{"compound": "alpha-Al₂O₃", "system": "vacant O lattice site, defect charge +2, conc. 1E20 cm-3, w/o free-carrier scattering, directional avg.", "method": "HSE06 (partly with r²SCAN force constants) + T-matrix and Boltzmann transport", "remark": "the same calculation in r2SCAN missed its lab check on dopants that give free carriers; the defect's scattering is probably a little low; a lower structure may have been missed; this charge state may not be the stable one", "lattice thermal conductivity reduction at 300 K [%]": 17, "extra thermal resistivity at T = 300 K [m K/kW]": 5.4}
{"compound": "monoclinic (P21/c) Hf0.5Zr0.5O2 with Ba on 3.12% of the cation sites and compensating vacancies on 1.56% of the O sites", "system": "clamped to the polar phase's (001) plane at -2% biaxial strain, in its own lowest orientation, one quasi-random Zr16Hf15BaO63 cell", "method": "r²SCAN+rVV10", "remark": "not checked against measurements", "⟨ε^S⟩, static relative permittivity": 18.0, "clamped static out-of-plane κ for the long axis along the film normal and the 2-fold axis in the film plane": 15.8, "mean high-frequency relative permittivity": 4.77, "smallest principal component of the clamped static dielectric tensor": 15.3, "intermediate principal low-frequency dielectric constant at constant strain, ionic plus electronic": 19.1, "largest principal static dielectric constant at fixed strain": 19.6}